Potassium at the gallium position in wurtzite GaN (charge +1, spin 3/2, about Cs symmetry, nucleus: N with 3 Ga at 1.94 to 1.96 Å and 1 K at 2.36 Å, with the most spin, mean of 3 alike) was studied in r²SCAN on HSE06 geometries (remark: a state with opposed spins is lower; the ground state is unsure), where its ¹⁴N quadrupole coupling constant e²qQ/h equals 3.54 MHz and its integrated spin magnetization in the atom's Voronoi volume equals 0.774 electrons.
A nitrogen vacancy adjacent to sulfur at the nitrogen position in w-AlN (charge -1, spin 1/2, about C1 symmetry, nucleus: N with 4 Al at 1.86 to 1.97 Å, 1.97 Å from the atom with the most spin) was studied in r²SCAN on HSE06 geometries, where its ¹⁴N quadrupole coupling constant e²qQ/h equals -0.27 MHz and its integrated spin magnetization in the atom's Voronoi volume equals 0.063 electrons.